{"formula": "Hf2NbCN2", "sg": "I4mm", "case": "Ta substituting for Hf (next to 4 C and 2 N), 1 in 10", "xc": "PET-OMat-S (machine-learned potential)", "substitution energy [eV]": 0.85}
{"formula": "Mg4Ga2BiSbN8", "sg": "Pm", "xc": "PBEsol", "remark": "doubtful: the gap is so narrow that the bands may be inverted", "hole mass (harmonic mean over directions) [m_e]": 1.595}